compound	space group	functional	volume per atom [Å3/atom]
Al₂MoTe₄	#166	r²SCAN+rVV10	29.7